Calculated properties

We ran r2SCAN+rVV10 on NbMoS₂Br₂ in No. 44 and found that its density is 5.30 g/cm^3, its E_hull (compound itself excluded from the hull) is 19 meV per atom and its atomization energy per atom is 4.73 eV per atom. When Mg₅Ni₃Mn₄O₇ in No. 123 is calculated with a learned potential, which relaxed it where DFT didn't, the MLIP-relaxed volume is 10.34 Å³/atom, the MLIP formation energy of the MLIP-relaxed structure is -2.049 eV per atom and the MLIP E_hull (MLIP-relaxed structure) is 70 meV per atom.